Calculated properties

- an O vacancy near the interface of orthorhombic HfO2(100) on amorphous SiO2, 4.4 Å into the amorphous SiO2 from interface 1, at a site bonded to 2 Si: DFT-HSE06 (remark: one site in one model; shallow levels aren't counted) lowest-energy charge state with the Fermi level at the valence-band maximum of orthorhombic HfO2 2 e, lowest-energy charge state with the Fermi level at the conduction-band minimum of orthorhombic HfO2 0.00 e